Simulation summary

## KMoO3 (Pm-3m, #221)
HSE results
magnetic moment per atom: 0.03 μ_B/atom

## KBe2H5 (C2/c, #15)
HSE results
magnetic moment per atom: 0.00 μ_B/atom

## CuFeF6 (P2/c, #13)
r2SCAN+U results
magnetic moment per atom: 0.00 μ_B/atom

## ThHfON2 (Pnma, #62)
r²SCAN results
magnetic moment per atom: 0.00 μ_B/atom

## LiAuCl2 (P2/c, #13)
r²SCAN results
magnetic moment per atom: 0.00 μ_B/atom

## U9B2N9 (Cmmm)
r²SCAN results
magnetic moment per atom: 0.00 μ_B/atom

## Li10Zn2O7 (P-1, #2)
r²SCAN results
magnetic moment per atom: 0.00 μ_B/atom

## NaSrP (P63/mmc, #194)
LAK results
magnetic moment per atom: 0.00 μ_B/atom